Q: What does unimolecular rate theory on ωB97M(2)//PBE0-D3(BJ) give for gaseous Si(CH3)3(N(C(CH3)(NCH(CH3)2))(CH(CH3)2)) (10 Pa in 100 Pa of N2) (remark: the same calculation in ωB97M-V missed its lab check on main-group rates; faster routes may be missing)?
A: The decadic logarithm of the maximum total rate coefficient for single-step unimolecular decomposition in s⁻¹ at 100 °C is -21.0, the decadic logarithm of the maximum total rate coefficient for single-step unimolecular decomposition in s⁻¹ at 200 °C is -13.7, the decadic logarithm of the maximum total rate coefficient for single-step unimolecular decomposition in s⁻¹ at 300 °C is -8.3, the decadic logarithm of the maximum total rate coefficient for single-step unimolecular decomposition in s⁻¹ at 400 °C is -4.0 and the T(k_tot,upper = 0.01 s⁻¹) for one-step unimolecular decomposition is 460 °C.

Task: estimate the unimolecular rate theory on r2SCAN-D4//PBE0-D3(BJ) result for gaseous Al(CH3)Cl2 (10 Pa in a N₂ background of 100 Pa) (remark: the same calculation in ωB97M-V missed its lab check on main-group rates).
Answer: decadic logarithm of the maximum total rate coefficient for single-step unimolecular decomposition in s⁻¹ at 100 °C -27.3, decadic logarithm of the maximum total rate coefficient for single-step unimolecular decomposition in s⁻¹ at 200 °C -18.0, decadic logarithm of the maximum total rate coefficient for single-step unimolecular decomposition in s⁻¹ at 300 °C -12.1, decadic logarithm of the maximum total rate coefficient for single-step unimolecular decomposition in s⁻¹ at 400 °C -8.1 and T(k_tot,upper = 0.01 s⁻¹) for one-step unimolecular decomposition 665 °C

Task: estimate the unimolecular rate theory on CCSD(T)//PBE0-D3(BJ) result for gaseous CH3CH(CH3)NCCHNC(CH3)CH3 (10 Pa in a N₂ background of 100 Pa) (remark: the same calculation in ωB97M-V missed its lab check on main-group rates; faster routes may be missing).
Answer: decadic logarithm of the maximum total rate coefficient for single-step unimolecular decomposition in s⁻¹ at 100 °C -5.2, decadic logarithm of the maximum total rate coefficient for single-step unimolecular decomposition in s⁻¹ at 200 °C 0.3, decadic logarithm of the maximum total rate coefficient for single-step unimolecular decomposition in s⁻¹ at 300 °C 3.7, decadic logarithm of the maximum total rate coefficient for single-step unimolecular decomposition in s⁻¹ at 400 °C 5.7 and T(k_tot,upper = 0.01 s⁻¹) for one-step unimolecular decomposition 150 °C

Task: estimate the unimolecular rate theory on r2SCAN-D4//PBE0-D3(BJ) result for gaseous RuO4 (10 Pa in a N₂ background of 100 Pa) (remark: the same calculation in ωB97M-V missed its lab check on main-group rates; faster routes may be missing; the fastest channel needs a change of spin, so may be far slower).
Answer: decadic logarithm of the maximum total rate coefficient for single-step unimolecular decomposition in s⁻¹ at 100 °C -46.4, decadic logarithm of the maximum total rate coefficient for single-step unimolecular decomposition in s⁻¹ at 200 °C -33.4, decadic logarithm of the maximum total rate coefficient for single-step unimolecular decomposition in s⁻¹ at 300 °C -25.0 and decadic logarithm of the maximum total rate coefficient for single-step unimolecular decomposition in s⁻¹ at 400 °C -19.3

Task: estimate the unimolecular rate theory on r2SCAN-D4//PBE0-D3(BJ) result for gaseous cyclo[CH(CH3)CH2CH2CH2CH2] (10 Pa in a N₂ background of 100 Pa) (remark: the same calculation in ωB97M-V missed its lab check on main-group rates; faster routes may be missing).
Answer: decadic logarithm of the maximum total rate coefficient for single-step unimolecular decomposition in s⁻¹ at 100 °C -25.8, decadic logarithm of the maximum total rate coefficient for single-step unimolecular decomposition in s⁻¹ at 200 °C -16.3, decadic logarithm of the maximum total rate coefficient for single-step unimolecular decomposition in s⁻¹ at 300 °C -10.0, decadic logarithm of the maximum total rate coefficient for single-step unimolecular decomposition in s⁻¹ at 400 °C -5.7 and T(k_tot,upper = 0.01 s⁻¹) for one-step unimolecular decomposition 515 °C

Task: estimate the unimolecular rate theory on CCSD(T)//PBE0-D3(BJ) result for gaseous ScCp2Cl (10 Pa in a N₂ background of 100 Pa) (remark: the same calculation in ωB97M-V missed its lab check on main-group rates; faster routes may be missing; the program warned about an electronic state).
Answer: decadic logarithm of the maximum total rate coefficient for single-step unimolecular decomposition in s⁻¹ at 100 °C -47.2, decadic logarithm of the maximum total rate coefficient for single-step unimolecular decomposition in s⁻¹ at 200 °C -31.2, decadic logarithm of the maximum total rate coefficient for single-step unimolecular decomposition in s⁻¹ at 300 °C -21.1, decadic logarithm of the maximum total rate coefficient for single-step unimolecular decomposition in s⁻¹ at 400 °C -14.9 and T(k_tot,upper = 0.01 s⁻¹) for one-step unimolecular decomposition 790 °C

Task: estimate the unimolecular rate theory on ωB97M-V//PBE0-D3(BJ) result for gaseous Si(CH3)3(OCH(CH2N(CH3)2)(CH3)) (10 Pa in a N₂ background of 100 Pa) (remark: this method missed its lab check on main-group rates; faster routes may be missing).
Answer: decadic logarithm of the maximum total rate coefficient for single-step unimolecular decomposition in s⁻¹ at 100 °C -22.7, decadic logarithm of the maximum total rate coefficient for single-step unimolecular decomposition in s⁻¹ at 200 °C -13.8, decadic logarithm of the maximum total rate coefficient for single-step unimolecular decomposition in s⁻¹ at 300 °C -7.6, decadic logarithm of the maximum total rate coefficient for single-step unimolecular decomposition in s⁻¹ at 400 °C -3.2 and T(k_tot,upper = 0.01 s⁻¹) for one-step unimolecular decomposition 435 °C

Q: What does unimolecular rate theory on ωB97M(2)//PBE0-D3(BJ) give for gaseous CH3NCHC(CH2)OH (10 Pa in a N₂ background of 100 Pa) (remark: the same calculation in ωB97M-V missed its lab check on main-group rates; faster routes may be missing)?
A: The decadic logarithm of the maximum total rate coefficient for single-step unimolecular decomposition in s⁻¹ at 100 °C is -28.7, the decadic logarithm of the maximum total rate coefficient for single-step unimolecular decomposition in s⁻¹ at 200 °C is -18.6, the decadic logarithm of the maximum total rate coefficient for single-step unimolecular decomposition in s⁻¹ at 300 °C is -12.0, the decadic logarithm of the maximum total rate coefficient for single-step unimolecular decomposition in s⁻¹ at 400 °C is -7.4 and the T(k_tot,upper = 0.01 s⁻¹) for one-step unimolecular decomposition is 570 °C.

Q: What does unimolecular rate theory on ωB97M(2)//PBE0-D3(BJ) give for gaseous WO3 (10 Pa in a N₂ background of 100 Pa) (remark: the same calculation in ωB97M-V missed its lab check on main-group rates; the fastest channel needs a change of spin, so may be far slower)?
A: The decadic logarithm of the maximum total rate coefficient for single-step unimolecular decomposition in s⁻¹ at 100 °C is -68.8, the decadic logarithm of the maximum total rate coefficient for single-step unimolecular decomposition in s⁻¹ at 200 °C is -51.5, the decadic logarithm of the maximum total rate coefficient for single-step unimolecular decomposition in s⁻¹ at 300 °C is -40.3 and the decadic logarithm of the maximum total rate coefficient for single-step unimolecular decomposition in s⁻¹ at 400 °C is -32.4.

Task: estimate the unimolecular rate theory on r2SCAN-D4//PBE0-D3(BJ) result for gaseous Ti(CH3)Cl3 (10 Pa in 100 Pa of N2) (remark: the same calculation in ωB97M-V missed its lab check on main-group rates).
Answer: decadic logarithm of the maximum total rate coefficient for single-step unimolecular decomposition in s⁻¹ at 100 °C -13.6, decadic logarithm of the maximum total rate coefficient for single-step unimolecular decomposition in s⁻¹ at 200 °C -7.2, decadic logarithm of the maximum total rate coefficient for single-step unimolecular decomposition in s⁻¹ at 300 °C -3.2, decadic logarithm of the maximum total rate coefficient for single-step unimolecular decomposition in s⁻¹ at 400 °C -0.7 and T(k_tot,upper = 0.01 s⁻¹) for one-step unimolecular decomposition 345 °C

Task: estimate the unimolecular rate theory on ωB97M(2)//PBE0-D3(BJ) result for gaseous SiCl4 (10 Pa in a N₂ background of 100 Pa) (remark: the same calculation in ωB97M-V missed its lab check on main-group rates).
Answer: decadic logarithm of the maximum total rate coefficient for single-step unimolecular decomposition in s⁻¹ at 100 °C -46.5, decadic logarithm of the maximum total rate coefficient for single-step unimolecular decomposition in s⁻¹ at 200 °C -33.3, decadic logarithm of the maximum total rate coefficient for single-step unimolecular decomposition in s⁻¹ at 300 °C -24.9 and decadic logarithm of the maximum total rate coefficient for single-step unimolecular decomposition in s⁻¹ at 400 °C -19.1

Q: What does unimolecular rate theory on ωB97M(2)//PBE0-D3(BJ) give for gaseous TiF3 (10 Pa in 100 Pa of N2) (remark: the same calculation in ωB97M-V missed its lab check on main-group rates)?
A: The decadic logarithm of the maximum total rate coefficient for single-step unimolecular decomposition in s⁻¹ at 100 °C is -71.3, the decadic logarithm of the maximum total rate coefficient for single-step unimolecular decomposition in s⁻¹ at 200 °C is -53.3, the decadic logarithm of the maximum total rate coefficient for single-step unimolecular decomposition in s⁻¹ at 300 °C is -41.8 and the decadic logarithm of the maximum total rate coefficient for single-step unimolecular decomposition in s⁻¹ at 400 °C is -33.7.

Q: What does unimolecular rate theory on r2SCAN-D4//PBE0-D3(BJ) give for gaseous Al(CH3)2Br (10 Pa in a N₂ background of 100 Pa) (remark: the same calculation in ωB97M-V missed its lab check on main-group rates)?
A: The decadic logarithm of the maximum total rate coefficient for single-step unimolecular decomposition in s⁻¹ at 100 °C is -26.5, the decadic logarithm of the maximum total rate coefficient for single-step unimolecular decomposition in s⁻¹ at 200 °C is -17.1, the decadic logarithm of the maximum total rate coefficient for single-step unimolecular decomposition in s⁻¹ at 300 °C is -11.0, the decadic logarithm of the maximum total rate coefficient for single-step unimolecular decomposition in s⁻¹ at 400 °C is -6.7 and the T(k_tot,upper = 0.01 s⁻¹) for one-step unimolecular decomposition is 565 °C.

Q: What does unimolecular rate theory on ωB97M(2)//PBE0-D3(BJ) give for gaseous Co(Me-amd)2 (10 Pa in 100 Pa of N2, Me-amd: N,N'-dimethylacetamidinate) (remark: the same calculation in ωB97M-V missed its lab check on main-group rates; a ground state's spin is unsure)?
A: The decadic logarithm of the maximum total rate coefficient for single-step unimolecular decomposition in s⁻¹ at 100 °C is -17.9, the decadic logarithm of the maximum total rate coefficient for single-step unimolecular decomposition in s⁻¹ at 200 °C is -9.8, the decadic logarithm of the maximum total rate coefficient for single-step unimolecular decomposition in s⁻¹ at 300 °C is -4.6, the decadic logarithm of the maximum total rate coefficient for single-step unimolecular decomposition in s⁻¹ at 400 °C is -0.9 and the T(k_tot,upper = 0.01 s⁻¹) for one-step unimolecular decomposition is 365 °C.

Task: estimate the unimolecular rate theory on CCSD(T)//PBE0-D3(BJ) result for gaseous MoOF2 (10 Pa in a N₂ background of 100 Pa) (remark: the same calculation in ωB97M-V missed its lab check on main-group rates).
Answer: decadic logarithm of the maximum total rate coefficient for single-step unimolecular decomposition in s⁻¹ at 100 °C -59.4, decadic logarithm of the maximum total rate coefficient for single-step unimolecular decomposition in s⁻¹ at 200 °C -44.1, decadic logarithm of the maximum total rate coefficient for single-step unimolecular decomposition in s⁻¹ at 300 °C -34.2 and decadic logarithm of the maximum total rate coefficient for single-step unimolecular decomposition in s⁻¹ at 400 °C -27.3

Task: estimate the unimolecular rate theory on CCSD(T)//PBE0-D3(BJ) result for gaseous IrF4 (10 Pa in a N₂ background of 100 Pa) (remark: the same calculation in ωB97M-V missed its lab check on main-group rates; the program warned about an electronic state).
Answer: decadic logarithm of the maximum total rate coefficient for single-step unimolecular decomposition in s⁻¹ at 100 °C -35.5, decadic logarithm of the maximum total rate coefficient for single-step unimolecular decomposition in s⁻¹ at 200 °C -24.9, decadic logarithm of the maximum total rate coefficient for single-step unimolecular decomposition in s⁻¹ at 300 °C -18.1 and decadic logarithm of the maximum total rate coefficient for single-step unimolecular decomposition in s⁻¹ at 400 °C -13.4

Task: estimate the unimolecular rate theory on CCSD(T)//PBE0-D3(BJ) result for gaseous CH2CHC(O)CHCHCCH (10 Pa in 100 Pa of N2) (remark: the same calculation in ωB97M-V missed its lab check on main-group rates; faster routes may be missing).
Answer: decadic logarithm of the maximum total rate coefficient for single-step unimolecular decomposition in s⁻¹ at 100 °C -32.0, decadic logarithm of the maximum total rate coefficient for single-step unimolecular decomposition in s⁻¹ at 200 °C -21.0, decadic logarithm of the maximum total rate coefficient for single-step unimolecular decomposition in s⁻¹ at 300 °C -13.8, decadic logarithm of the maximum total rate coefficient for single-step unimolecular decomposition in s⁻¹ at 400 °C -8.7 and T(k_tot,upper = 0.01 s⁻¹) for one-step unimolecular decomposition 605 °C

Q: What does unimolecular rate theory on PBE0-D3(BJ) give for gaseous SiCl3N(CH3)2 (10 Pa in a N₂ background of 100 Pa) (remark: the same calculation in ωB97M-V missed its lab check on main-group rates)?
A: The decadic logarithm of the maximum total rate coefficient for single-step unimolecular decomposition in s⁻¹ at 100 °C is -29.9, the decadic logarithm of the maximum total rate coefficient for single-step unimolecular decomposition in s⁻¹ at 200 °C is -19.5, the decadic logarithm of the maximum total rate coefficient for single-step unimolecular decomposition in s⁻¹ at 300 °C is -12.7, the decadic logarithm of the maximum total rate coefficient for single-step unimolecular decomposition in s⁻¹ at 400 °C is -7.9 and the T(k_tot,upper = 0.01 s⁻¹) for one-step unimolecular decomposition is 585 °C.

Q: What does unimolecular rate theory on r2SCAN-D4//PBE0-D3(BJ) give for gaseous CH2CHCHCCCH2 (10 Pa in a N₂ background of 100 Pa) (remark: the same calculation in ωB97M-V missed its lab check on main-group rates; faster routes may be missing)?
A: The decadic logarithm of the maximum total rate coefficient for single-step unimolecular decomposition in s⁻¹ at 100 °C is -30.9, the decadic logarithm of the maximum total rate coefficient for single-step unimolecular decomposition in s⁻¹ at 200 °C is -20.7, the decadic logarithm of the maximum total rate coefficient for single-step unimolecular decomposition in s⁻¹ at 300 °C is -14.1, the decadic logarithm of the maximum total rate coefficient for single-step unimolecular decomposition in s⁻¹ at 400 °C is -9.4 and the T(k_tot,upper = 0.01 s⁻¹) for one-step unimolecular decomposition is 650 °C.

Q: What does unimolecular rate theory on ωB97M-V//PBE0-D3(BJ) give for gaseous Rh(CH2CHCH2)(CO)2 (10 Pa in a N₂ background of 100 Pa) (remark: this method missed its lab check on main-group rates)?
A: The decadic logarithm of the maximum total rate coefficient for single-step unimolecular decomposition in s⁻¹ at 100 °C is -6.5, the decadic logarithm of the maximum total rate coefficient for single-step unimolecular decomposition in s⁻¹ at 200 °C is -1.3, the decadic logarithm of the maximum total rate coefficient for single-step unimolecular decomposition in s⁻¹ at 300 °C is 1.8, the decadic logarithm of the maximum total rate coefficient for single-step unimolecular decomposition in s⁻¹ at 400 °C is 3.7 and the T(k_tot,upper = 0.01 s⁻¹) for one-step unimolecular decomposition is 185 °C.

Task: estimate the unimolecular rate theory on ωB97M-V//PBE0-D3(BJ) result for gaseous Cu(P(CH3)3)Cp (10 Pa in a N₂ background of 100 Pa) (remark: this method missed its lab check on main-group rates; unsure, as CCSD(T) disagrees).
Answer: decadic logarithm of the maximum total rate coefficient for single-step unimolecular decomposition in s⁻¹ at 100 °C -10.2, decadic logarithm of the maximum total rate coefficient for single-step unimolecular decomposition in s⁻¹ at 200 °C -4.0, decadic logarithm of the maximum total rate coefficient for single-step unimolecular decomposition in s⁻¹ at 300 °C 0.0, decadic logarithm of the maximum total rate coefficient for single-step unimolecular decomposition in s⁻¹ at 400 °C 2.8 and T(k_tot,upper = 0.01 s⁻¹) for one-step unimolecular decomposition 245 °C

Task: estimate the unimolecular rate theory on r2SCAN-D4//PBE0-D3(BJ) result for gaseous RuO2 (10 Pa in a N₂ background of 100 Pa) (remark: the same calculation in ωB97M-V missed its lab check on main-group rates; the fastest channel needs a change of spin, so may be far slower; the program warned about an electronic state; spin-orbit coupling is treated only roughly).
Answer: decadic logarithm of the maximum total rate coefficient for single-step unimolecular decomposition in s⁻¹ at 100 °C -62.1, decadic logarithm of the maximum total rate coefficient for single-step unimolecular decomposition in s⁻¹ at 200 °C -46.9, decadic logarithm of the maximum total rate coefficient for single-step unimolecular decomposition in s⁻¹ at 300 °C -37.1 and decadic logarithm of the maximum total rate coefficient for single-step unimolecular decomposition in s⁻¹ at 400 °C -30.2

Q: What does unimolecular rate theory on CCSD(T)//PBE0-D3(BJ) give for gaseous Rh(MeCp)(chd) (10 Pa in 100 Pa of N2, chd: 1,3-cyclohexadiene) (remark: the same calculation in ωB97M-V missed its lab check on main-group rates; faster routes may be missing; the fastest channel needs a change of spin, so may be far slower)?
A: The decadic logarithm of the maximum total rate coefficient for single-step unimolecular decomposition in s⁻¹ at 100 °C is -29.9, the decadic logarithm of the maximum total rate coefficient for single-step unimolecular decomposition in s⁻¹ at 200 °C is -19.2, the decadic logarithm of the maximum total rate coefficient for single-step unimolecular decomposition in s⁻¹ at 300 °C is -12.2, the decadic logarithm of the maximum total rate coefficient for single-step unimolecular decomposition in s⁻¹ at 400 °C is -7.3 and the T(k_tot,upper = 0.01 s⁻¹) for one-step unimolecular decomposition is 555 °C.

Q: What does unimolecular rate theory on ωB97M(2)//PBE0-D3(BJ) give for gaseous SiBr3N(CH3)2 (10 Pa in 100 Pa of N2) (remark: the same calculation in ωB97M-V missed its lab check on main-group rates)?
A: The decadic logarithm of the maximum total rate coefficient for single-step unimolecular decomposition in s⁻¹ at 100 °C is -31.1, the decadic logarithm of the maximum total rate coefficient for single-step unimolecular decomposition in s⁻¹ at 200 °C is -21.2, the decadic logarithm of the maximum total rate coefficient for single-step unimolecular decomposition in s⁻¹ at 300 °C is -14.2, the decadic logarithm of the maximum total rate coefficient for single-step unimolecular decomposition in s⁻¹ at 400 °C is -9.2 and the T(k_tot,upper = 0.01 s⁻¹) for one-step unimolecular decomposition is 625 °C.

Task: estimate the unimolecular rate theory on PBE0-D3(BJ) result for gaseous WO2Br (10 Pa in a N₂ background of 100 Pa) (remark: the same calculation in ωB97M-V missed its lab check on main-group rates).
Answer: decadic logarithm of the maximum total rate coefficient for single-step unimolecular decomposition in s⁻¹ at 100 °C -43.6, decadic logarithm of the maximum total rate coefficient for single-step unimolecular decomposition in s⁻¹ at 200 °C -31.7, decadic logarithm of the maximum total rate coefficient for single-step unimolecular decomposition in s⁻¹ at 300 °C -24.1 and decadic logarithm of the maximum total rate coefficient for single-step unimolecular decomposition in s⁻¹ at 400 °C -18.8

Task: estimate the unimolecular rate theory on PBE0-D3(BJ) result for gaseous WOI (10 Pa in a N₂ background of 100 Pa) (remark: the same calculation in ωB97M-V missed its lab check on main-group rates; spin-orbit coupling is treated only roughly; a ground state's spin is unsure).
Answer: decadic logarithm of the maximum total rate coefficient for single-step unimolecular decomposition in s⁻¹ at 100 °C -35.5, decadic logarithm of the maximum total rate coefficient for single-step unimolecular decomposition in s⁻¹ at 200 °C -26.0, decadic logarithm of the maximum total rate coefficient for single-step unimolecular decomposition in s⁻¹ at 300 °C -19.9 and decadic logarithm of the maximum total rate coefficient for single-step unimolecular decomposition in s⁻¹ at 400 °C -15.6

Task: estimate the unimolecular rate theory on PBE0-D3(BJ) result for gaseous CO2 (10 Pa in a N₂ background of 100 Pa) (remark: the same calculation in ωB97M-V missed its lab check on main-group rates; the fastest channel needs a change of spin, so may be far slower).
Answer: decadic logarithm of the maximum total rate coefficient for single-step unimolecular decomposition in s⁻¹ at 100 °C -66.7, decadic logarithm of the maximum total rate coefficient for single-step unimolecular decomposition in s⁻¹ at 200 °C -50.4, decadic logarithm of the maximum total rate coefficient for single-step unimolecular decomposition in s⁻¹ at 300 °C -39.8 and decadic logarithm of the maximum total rate coefficient for single-step unimolecular decomposition in s⁻¹ at 400 °C -32.4

Q: What does unimolecular rate theory on r2SCAN-D4//PBE0-D3(BJ) give for gaseous CH2CCH2 (10 Pa in a N₂ background of 100 Pa) (remark: the same calculation in ωB97M-V missed its lab check on main-group rates; faster routes may be missing)?
A: The decadic logarithm of the maximum total rate coefficient for single-step unimolecular decomposition in s⁻¹ at 100 °C is -34.0, the decadic logarithm of the maximum total rate coefficient for single-step unimolecular decomposition in s⁻¹ at 200 °C is -23.5, the decadic logarithm of the maximum total rate coefficient for single-step unimolecular decomposition in s⁻¹ at 300 °C is -16.7 and the decadic logarithm of the maximum total rate coefficient for single-step unimolecular decomposition in s⁻¹ at 400 °C is -12.0.

Q: What does unimolecular rate theory on r2SCAN-D4//PBE0-D3(BJ) give for gaseous RhH(CO)4 (10 Pa in a N₂ background of 100 Pa) (remark: the same calculation in ωB97M-V missed its lab check on main-group rates)?
A: The decadic logarithm of the maximum total rate coefficient for single-step unimolecular decomposition in s⁻¹ at 100 °C is 2.5, the decadic logarithm of the maximum total rate coefficient for single-step unimolecular decomposition in s⁻¹ at 200 °C is 4.4, the decadic logarithm of the maximum total rate coefficient for single-step unimolecular decomposition in s⁻¹ at 300 °C is 5.5 and the decadic logarithm of the maximum total rate coefficient for single-step unimolecular decomposition in s⁻¹ at 400 °C is 6.0.

Task: estimate the unimolecular rate theory on PBE0-D3(BJ) result for gaseous Rh(acac)(cod) (10 Pa in 100 Pa of N2, acac: acetylacetonate, cod: 1,5-cyclooctadiene) (remark: the same calculation in ωB97M-V missed its lab check on main-group rates; faster routes may be missing).
Answer: decadic logarithm of the maximum total rate coefficient for single-step unimolecular decomposition in s⁻¹ at 100 °C -21.2, decadic logarithm of the maximum total rate coefficient for single-step unimolecular decomposition in s⁻¹ at 200 °C -12.1, decadic logarithm of the maximum total rate coefficient for single-step unimolecular decomposition in s⁻¹ at 300 °C -6.2, decadic logarithm of the maximum total rate coefficient for single-step unimolecular decomposition in s⁻¹ at 400 °C -2.1 and T(k_tot,upper = 0.01 s⁻¹) for one-step unimolecular decomposition 400 °C

Q: What does unimolecular rate theory on ωB97M(2)//PBE0-D3(BJ) give for gaseous CFCOH (10 Pa in a N₂ background of 100 Pa) (remark: the same calculation in ωB97M-V missed its lab check on main-group rates; faster routes may be missing)?
A: The decadic logarithm of the maximum total rate coefficient for single-step unimolecular decomposition in s⁻¹ at 100 °C is -24.4, the decadic logarithm of the maximum total rate coefficient for single-step unimolecular decomposition in s⁻¹ at 200 °C is -16.6, the decadic logarithm of the maximum total rate coefficient for single-step unimolecular decomposition in s⁻¹ at 300 °C is -11.5, the decadic logarithm of the maximum total rate coefficient for single-step unimolecular decomposition in s⁻¹ at 400 °C is -8.1 and the T(k_tot,upper = 0.01 s⁻¹) for one-step unimolecular decomposition is 705 °C.

Task: estimate the unimolecular rate theory on PBE0-D3(BJ) result for gaseous CH2NCCH (10 Pa in 100 Pa of N2) (remark: the same calculation in ωB97M-V missed its lab check on main-group rates; faster routes may be missing).
Answer: decadic logarithm of the maximum total rate coefficient for single-step unimolecular decomposition in s⁻¹ at 100 °C -39.4, decadic logarithm of the maximum total rate coefficient for single-step unimolecular decomposition in s⁻¹ at 200 °C -27.5, decadic logarithm of the maximum total rate coefficient for single-step unimolecular decomposition in s⁻¹ at 300 °C -19.8 and decadic logarithm of the maximum total rate coefficient for single-step unimolecular decomposition in s⁻¹ at 400 °C -14.4